{"formula": "bare platinum(111)", "case": "MoCl5 adsorbed on a full inhibitor layer of (dimethylamino)trimethylsilane (bound by SiMe3(NMe2) → SiC5H14N* + ½ H2; 1.8 per nm²), less one molecule per cell,, A = 1.67 nm² per cell", "xc": "r2SCAN+rVV10", "minimum interatomic distance between Cl of the adsorbed molecule and Pt of the substrate surface [Å]": 2.40, "minimum interatomic distance between Mo of the adsorbed molecule and Pt of the substrate surface [Å]": 2.53, "height of the precursor Mo atom above the topmost heavy atom of the undisturbed layer [Å]": -2.7, "Bader net charge of the adsorbate [e]": -0.62}